Calculated properties

Calculations on LaFeS3 (space group R3m) with PBE yield a volume of 20.2 Å³/atom.
Calculations on PbCdO2 (space group P4mm) (under an applied pressure of 3 GPa) with rev-vdW-DF2 yield a lattice constant a of 4.238 Å, a lattice constant c of 3.641 Å, a density of 8.930 g/cm³, a mean distance to the nearest neighbour of 2.261 Å, a shortest distance from Cd to its first shell of neighbours of 2.213 Å and a longest distance from Cd to its first shell of neighbours of 2.213 Å.